P-type conduction in BaGeB₂S₆ (P1, triclinic) was studied in HSE06 + spin-orbit coupling, where its Seebeck coefficient at 300 K (doping 1e+18 per cm³) equals 706 μV/K, its Seebeck coefficient at 300 K (doping 1e+19 per cm³) equals 508 μV/K, its Seebeck coefficient at 300 K (doping 1e+20 per cm³) equals 311 μV/K and its Seebeck coefficient at 300 K (doping 1e+21 per cm³) equals 126 μV/K.

Within r2SCAN+rVV10, ordered Mg₀.₅Zn₀.₅Se (Pmc2₁, orthorhombic) (at 300 K) is found to have a frequency below which heat is carried in 100 nm grains (50%) of 62 cm-1 and a frequency below which heat is carried in 100 nm grains (90%) of 120 cm-1.

Within r²SCAN, ZnInAlO4 (Cmcm) (remark: without LO-TO splitting) is found to have a highest zone-center phonon frequency of 790 cm⁻¹.

P-type conduction in Sr₂SnO₂Se₂ (C2/m, monoclinic) was studied in r2SCAN + spin-orbit coupling, where its Seebeck coefficient at 600 K (doping 1e+18 per cm³) equals 705 μV/K, its Seebeck coefficient at 600 K (doping 1e+19 per cm³) equals 507 μV/K, its Seebeck coefficient at 600 K (doping 1e+20 per cm³) equals 310 μV/K and its Seebeck coefficient at 600 K (doping 1e+21 per cm³) equals 132 μV/K.